Simulation summary

Compound & System & Method & Remark & Position of the 5th of 5 absorption peaks at the O K edge [eV] \\
\hline
a-InGaZnO$_4$ & O atom (neighbours In at 2.05 Å (which has 5 O), In at 2.10 Å (5 O), In at 2.15 Å (5 O)), defect-free, quenched sample 4, 1 eV broadening, energy scale calibrated to ZnO's measured peak & r²SCAN with a full core hole & such values missed their lab check; a learned potential made the glass & 543.8 \\